Computed values

| formula | symmetry | functional | ρ [g/cm³] | energy relative to competing phases [meV/atom] | cohesive energy Ec [eV/atom] | experiment |
|---|---|---|---|---|---|---|
| lithium magnesium nitride | F-43m | r2SCAN | 2.47 | -66 | 3.47 | LiMgN (antifluorite type): density 2.41 g/cm³ |
| AcO₆Ra₂Ta | C2/m | r2SCAN | 9.15 | -17 | 6.42 | - |